{"formula": "Sc5InN6", "sg": "C2/m, No. 12", "case": "(010) face, 9.7 Å slab", "xc": "DFT-PBE", "ionization potential [eV]": 3.6}
{"formula": "rocksalt lead monotelluride", "case": "(110) face, 11.5 Å slab", "xc": "DFT-HSE06", "theoretical direct band gap [eV]": 0.668, "experiment": "bulk PbTe (rocksalt, Fm-3m): smallest direct gap 0.32 eV (300 K)"}
{"formula": "FeNiB2", "sg": "Pmn21", "case": "(010) surface, 10.2 Å film", "xc": "DFT (LDA)", "theoretical band-gap energy [eV]": 0.0}
{"formula": "ordered MgS0.5Se0.5", "sg": "P3m1, No. 156", "case": "(11-20) face, 10.4 Å slab", "xc": "DFT-PBE", "ionization potential [eV]": 6.3}
{"formula": "PdPtSbI", "sg": "P3m1, No. 156", "case": "(11-20) face, 8.5 Å slab", "xc": "DFT-PBE", "theoretical band-gap energy [eV]": 0.0}
{"formula": "CaC2-type barium dioxide", "case": "(001) face, 6.9 Å slab", "xc": "PET-MAD-S 1.6 (machine-learned potential)", "E_surf [J m-2]": 0.3}
{"formula": "Pt2Cu3", "sg": "R-3m, No. 166", "xc": "EAM (force field)", "C44 [GPa]": 40.58}
{"formula": "Ti2Nb2C3N", "sg": "I4/mmm, No. 139", "xc": "DFT (LDA)", "D_calc [g/cm3]": 6.741, "average distance from each atom to its closest neighbor [Å]": 2.151, "unit-cell parameter a [Å]": 4.338, "lattice parameter c [Å]": 8.681, "average bond length from N to its 6 closest atoms [Å]": 2.186, "average bond length from C to its 6 closest atoms [Å]": 2.164}
{"formula": "Ga3Al2As3P2", "sg": "Cm", "xc": "HSE06@PBE", "theoretical band-gap energy [eV]": 2.0}
{"formula": "InAlO3", "sg": "Cc", "xc": "DFT-PBE", "ΘD (elastic) [K]": 415.8}
{"formula": "LiFeP", "sg": "P4/nmm, No. 129", "case": "As_{P} defect, 1 out of 8", "xc": "DFT-PBE", "unit-cell parameter a [Å]": 3.710, "lattice parameter c [Å]": 5.929, "average distance from the impurity site to the 4 nearest atoms [Å]": 2.339, "relative change in volume per atom [%]": 1.173}
{"formula": "ordered Ta0.25Nb0.75N", "sg": "Imm2, No. 44", "xc": "DFT-PBEsol", "electronic density of states near the Fermi level (within about 0.4 eV) [states/eV per atom]": 0.200}